* Fe6CoNi (space group R-3m): r²SCAN partial DOS of Fe 3d states at E_F per eV and Fe atom 0.17, partial DOS of Co 3d states at E_F per eV and Co atom 0.21, partial DOS of Ni 3d states at E_F per eV and Ni atom 0.11
* Ag2MnGeTe4 (space group Pmn21): r2SCAN+rVV10 minimum germanium–tellurium bond distance d_min 2.59 Å, minimum manganese–tellurium bond distance d_min 2.69 Å, minimum silver–tellurium bond distance d_min 2.74 Å
* CrU2N3 (space group Immm): r²SCAN theoretical band-gap energy (incl. SOC) 0.00 eV
* BaAuSbTe3 (space group P21/m), 121Sb Mössbauer parameters: r2SCAN+rVV10 Sb IS vs. InSb -7.11 mm/s, electric quadrupole interaction parameter eQV_zz for antimony 2.70 mm/s, EFG V_zz (Sb) -6.16 ×10²¹ V/m², asymmetry parameter η of the Sb EFG tensor 0.04
* Fe2Ge3 (space group R-3c): r²SCAN average iron spin moment with its induced spin polarisation included 1.4 μ_B
* TaNb4W3 (space group Pmna): r²SCAN ħω_p (intraband, unscreened) 7.62 eV, energy of the lowest-lying plasmon 10.49 eV, LSPR quality factor −ε′/ε″ (λ = 633 nm) 0.10, solar energy absorption of an opaque layer 33 %, luminous transmittance of a 10 nm thick film 20 %, spectral width of the hyperbolic regime 0.00 eV
* Ca3Pt8Ge (space group R3m): r²SCAN formation energy -0.8 eV per atom
* Ca2LaAg3 (space group Cmmm): r²SCAN reflectivity for light of wavelength 450 nm 47 %, reflectivity for light of wavelength 550 nm 47 %, reflectivity for light of wavelength 633 nm 53 %, reflectivity for light of wavelength 650 nm 56 %
* La2PdCu6Al3 (space group P2/m): r²SCAN intraband plasma frequency 4.17 eV, rms band velocity at the Fermi level 4.92 ×10⁵ m/s, product of electrical resistivity ρ and carrier mean free path λ 15.0 ×10⁻¹⁶ Ω m², lowest free-carrier plasma energy 3.51 eV, largest principal value of ω_p 4.91 eV, best-axis ρλ 11.2 ×10⁻¹⁶ Ω m²
* La2GeSe (space group Pmmn): r2SCAN+rVV10 CIE L* 64, a* value 2, colour coordinate b* -1, CIELAB chroma C* 2
* (H3O)Ag(HSO4)2 (space group P21/c): r²SCAN electronic band gap at the r2SCAN level without SOC 4.12 eV
* Ca3Pt2In2 (space group Pbcm): r²SCAN ρλ along the worst axis 66.8 ×10⁻¹⁶ Ω m²
* Ca2BiSb2 (space group P4/mbm): r2SCAN+rVV10 Im ε_inter at ħω = 3 eV 8.8, Im ε_inter at ħω = 5 eV 7.2
* Nb2PdPt3 (space group Pmm2): r²SCAN N(E_F) with SOC 0.57 per eV per atom
* CaLaGaO4 (space group Pnma): r²SCAN incompressibility 115 GPa
* Ti5GaGe3 (space group P63/mcm): r²SCAN partial DOS of Ti 3d states at E_F per eV and Ti atom 0.91, partial DOS of Ge 4s states at E_F per eV and Ge atom 0.009, partial DOS of Ge 4p states at E_F per eV and Ge atom 0.10, partial DOS of Ga 4s states at E_F per eV and Ga atom 0.009, partial DOS of Ga 4p states at E_F per eV and Ga atom 0.28
* FeAu (space group P4/mmm): r²SCAN average net Bader charge per Fe atom 0.67 e, average net Bader charge per Au atom -0.67 e
* Ca2Zn5Ge3 (space group Ibam): r²SCAN DOS at E_F 0.16 per eV per atom
* Y2ZnIn3 (space group Pmm2): r²SCAN theoretical E_g 0.0 eV
* CaZn7O8 (space group P3m1): r²SCAN average atomic basin volume of calcium from Bader analysis 12.2 Å^3, average atomic basin volume of zinc from Bader analysis 10.8 Å^3, average atomic basin volume of oxygen from Bader analysis 13.8 Å^3
* ScMg2In (space group Cmcm): r²SCAN occupation n_3d per Sc atom 2.1, centre of gravity of the occupied Sc 3d states with respect to the Fermi energy -1.30 eV, occupation n_5s per In atom 1.5, centre of gravity of the occupied In 5s states with respect to the Fermi energy -5.86 eV, occupation n_5p per In atom 3.4, centre of gravity of the occupied In 5p states with respect to the Fermi energy -2.27 eV
* WMnRhIr (space group Pmmm): r²SCAN (remark: metallic, and in good metals electrons carry most of the heat) ratio of bulk modulus to shear modulus 1.76, longitudinal acoustic velocity 5.16 km/s, transverse elastic wave velocity v_t 2.93 km/s, Debye-averaged speed of sound 3.26 km/s, Θ_D 403 K, κ_ph,min 1.1 W/m-K
* Ca3Ir2Zn3 (space group Pnma): r²SCAN average atomic basin volume of calcium from Bader analysis 14.7 Å^3, average atomic basin volume of iridium from Bader analysis 31.2 Å^3, average atomic basin volume of zinc from Bader analysis 21.1 Å^3
* Cu3(SeO3)2F2 (space group C2/m): r2SCAN+rVV10 shifted to the HSE06 gap n(0) 1.94, ion-clamped dielectric constant 3.77, refractive index at 589 nm 2.01, long-wavelength refractive-index anisotropy 0.227, Δn at 589 nm 0.284, Abbe value 17